Calculations on WFeCsO₅ [C222₁] with DFT (PBE) yield a volume per atom of 24.2 Å³ per atom.

Calculations on W₃FeLiCl₁₂ [P2] with r2SCAN+U+rVV10 yield an E_f of -1.22 eV atom⁻¹.

With HSE06 hybrid DFT, we obtain for AuNa₂P [Cmcm] a theoretical E_g (direct) of 0.81 eV.

With r2SCAN meta-GGA, we obtain for HfCs₂Cl₆ [Fm3̄m] a high-frequency dielectric constant ε_∞ (r2SCAN) of 2.79.

Calculations on SrBe3O4 [P-62c] with DFT (PBE) yield a compression modulus of 136 GPa.

With PET-OMATPES, we obtain for layered MnLi₂O₃ (remark: or higher) a temperature of full disorder of 4000 K.

With PBEsol+DMFT at 600 K, we obtain for ilmenite-type MnCoO₃ (double counting: following, kelvin: 600) a relative spectral weight of the magnetic ions at the poorer edge of that gap of 18 %.

With r2SCAN meta-GGA, we obtain for T2-phase Nb₅GeB₂ a theoretical E_g of 0.00 eV.